Simulation summary

otherwise hydrogen-terminated Si(001) 2x1 surface with rebonded SB-type steps, reaction PH3(g) → PH2* + H* (dissociative adsorption) at two neighbouring rebonded atoms at a step's foot (bare Ge and bare Ge), 4.73 nm² cell; HSE06-D3(BJ)//r2SCAN+rVV10 (remark: not checked against measurements); precursor-state adsorption energy before reaction (negative = bound): -1.10 eV; reaction energy from separated reactants to product: -2.11 eV
clean (0001) facet of Ru, bis(cyclopentadienyl)ruthenium adsorbed, 1.01 nm² cell; r2SCAN+rVV10 (remark: crowded by its periodic images; the adsorbed molecule has a nearly broken bond); minimum adsorbate–surface Ru–Ru distance: 2.47 angstrom; nearest-neighbour distance from the molecule's C to surface Ru: 2.13 angstrom; maximum relative elongation of the molecule's Ru–C bonds on adsorption: 111 %; Bader charge of the adsorbate: -0.47 e
(010) surface of NiSi (indexed in Pnma with b as the shortest axis), initially clean, following adsorption of 10.6 chlorine atoms per nm², removal of one surface atom as NiCl2(g), 1.13 nm² cell; RPBE//r2SCAN+rVV10 (remark: not checked against measurements; a rebuilt layer, which a real surface needn't reach; an upper bound; the starting surface has a lower form); energy required for removal at the least strongly held site found, any ligands being taken from the surface: 2.41 eV
SOCl$_{2}$ adsorbate on NH$_{2}$/NH-terminated β-Si$_{3}$N$_{4}$(0001) (6.0 NH$_{2}$ nm⁻², 6.0 NH nm⁻²), coverage 0.67 per nm², intact; r2SCAN+rVV10 (remark: not checked against measurements); adsorption energy, defined as E(adsorbate/surface) − E(surface) − E(free adsorbate): -0.82 eV
Ga$_{2}$O$_{3}$ in the amorphous phase, O atom (bonded to 3 Ga; 3.76 Å from the defect) at an O vacancy holding one H (charge -1; as H on metal; the missing O was bonded to 3 Ga; nearest metals Ga at 1.7 Å, Ga at 1.9 Å, Ga at 2.2 Å, Ga at 2.7 Å and Ga at 3.2 Å); DFT (r2SCAN) (remark: such values missed their lab check; a learned potential made the glass; metals trap two of the electrons, and in HSE06 such forms are almost never as stable as charge +1); ¹⁷O NMR quadrupolar coupling parameter C_Q: 6.08 MHz; electric field gradient asymmetry parameter: 0.17
sublimation 1/3 Al3(C4H9O)3Cl6(s) → AlC4Cl2H9O(g) (C4H9O has SMILES CCCC[O-]), molecular crystal, space group P-1, 4 formula units per primitive cell, an ordered model of a disordered crystal; PBE0-D4//rev-vdW-DF2 (remark: the same calculation in rev-vdW-DF2 missed its lab check on differences between like compounds); energy of sublimation in the static-lattice approximation: 218.6 kJ mol⁻¹; ΔH$_{sub}$(298 K) estimated as ΔE$_{static}$ − 2RT: 213.7 kJ mol⁻¹
fully strained (unrelaxed in-plane) epitaxial Ag layer on Al(100); r2SCAN+rVV10 (remark: this method missed its lab check on wetting); ΔE per atom for adding monolayer 1 from unstrained bulk metal (< 0 for wetting): -0.03 eV; ΔE per atom for adding monolayer 2 from unstrained bulk metal: 0.07 eV; ΔE per atom for adding monolayer 3 from unstrained bulk metal: -0.02 eV; Δγ for the first monolayer, bulk-metal reference: -0.06 J m-2; mean adatom binding energy in the first ML, gas-phase atom reference (positive = bound): 3.20 eV; energy per atom to bury the first monolayer beneath the top substrate layer: 0.14 eV
HfZrO$_{4}$ (Pc), complex formed by carbon substituting for oxygen and magnesium substituting for hafnium, polar orthorhombic phase, Hf and Zr in alternate (001) planes, charge +2, on the O site with 2 Hf at 2.04 to 2.13 Å and 1 Zr at 2.17 Å, atom: O with 1 C at 1.30 Å, 1 Mg at 2.12 Å, 1 Zr at 2.38 Å and 1 Hf at 2.89 Å, 1.3 Å from the defect; PBEsol ΔSCF on r2SCAN geometries (remark: such values missed their lab check); O 1s binding energy shift with respect to the corresponding site in the pristine bulk: 2.81 eV; O 1s binding energy minus its site-averaged value in the defect-free lattice: 2.58 eV
bare W(110), reaction SiH2I2 → SiH2I* + I* at a full inhibitor layer of butanethiol (bound by BuSH → C4H9* + S* + ½ H2; 2.7 per nm²), less one molecule per cell,, 1.48 nm² cell, gas at 10 Pa; transition-state theory on rev-vdW-DF2//r2SCAN+rVV10 (remark: not checked against measurements; the product can fall back, so it assumes a further step that takes 1 s; with estimated vibrations); log10 of the site-normalized net reaction rate in s⁻¹ at 250 °C, with competing channels neglected: 0.4; log10 of the site-normalized net reaction rate in s⁻¹ at 400 °C, with competing channels neglected: 0.3; log10 of the site-normalized net reaction rate in s⁻¹ at 550 °C, with competing channels neglected: 0.3
AbA/CaC/AcA/CbC-stacked 4-layer WSe$_{2}$, sites lettered from the bottom, anions in capitals; optB86b-vdW (remark: not checked against measurements); van der Waals gap between the facing atomic planes of layers 1 and 2 from the bottom: 3.200 angstrom; van der Waals gap between the facing atomic planes of layers 2 and 3 from the bottom: 3.190 angstrom; van der Waals gap between the facing atomic planes of layers 3 and 4 from the bottom: 3.200 angstrom
the gas-phase dissociative electron attachment e⁻ + MnCl(CO)4 → MnCl(CO)3⁻ + CO; r2SCAN-D4//ωB97X-D3(BJ) (remark: not checked against measurements; the double hybrid and the other functionals disagree); 0 K thermochemical threshold energy: -1.18 eV
gas-phase EI fragmentation pathway SiHClBrI + e⁻ → SiHClI + Br⁺ + 2e⁻; B2GP-PLYP-D3(BJ)//ωB97X-D3(BJ) (remark: not checked against measurements); 0 K thermochemical threshold energy: 15.48 eV
gas-phase reaction SnMe3Et → SnMe3 + Et; ωB97M-V//PBE0-D3(BJ); bond dissociation enthalpy at 298 K: 273.6 kJ mol⁻¹; ΔG (298 K, 1 bar): 220 kJ mol⁻¹; ΔG (500 K, 1 bar): 182 kJ mol⁻¹; ΔG (700 K, 1 bar): 145 kJ mol⁻¹
H$_{2}$O$_{2}$ + GeH(GeH$_{3}$)$_{2}$(SiH$_{3}$) → H$_{2}$O + Ge(OH)(GeH$_{3}$)$_{2}$(SiH$_{3}$) (in water), undissociated molecules at 1 mol/L in pure water, no explicit solvent; LC-ωPBE-D3(BJ)/SMD//B3LYP-D4 (remark: checked against only a few measurements); Gibbs free energy of reaction at 25 °C: -345.7 kJ mol⁻¹
F-terminated amorphous Al$_{2}$O$_{3}$ (7.2 F nm⁻²), surface F atom (bonded to 2 Al; 2.4 Å below the adsorbate-free surface's top heavy atom) beside intact adsorbed BCl3, coverage 0.90 per nm²; r2SCAN on r2SCAN+rVV10 geometries (remark: one small patch, and a learned potential made the glass; the surface is metastable, as it has a lower form; partly dissociated, with a bond stretched by over 18%; at best metastable, as a reacted form is lower; a bond of the surface opens); ground-state QTAIM charge of F: -0.89 e; Bader charge of F with the core hole (hole charge included): -0.07 e
clean (0001) facet of Co, reaction HfCl4 → HfCl3* + Cl* at a full inhibitor layer of butanethiol (bound by BuSH → C4H9S* + ½ H2; 6.1 per nm²), 1.47 nm² cell, gas at 10 Pa; transition-state theory on optB88-vdW//r2SCAN+rVV10 (remark: not checked against measurements; an inhibitor lifts off the surface, over an unknown barrier; from a constrained structure, not a true saddle; includes a rearrangement of the surface; with estimated vibrations); log10 of the forward rate constant from the adsorbed state (s⁻¹) at 250 °C: -10.7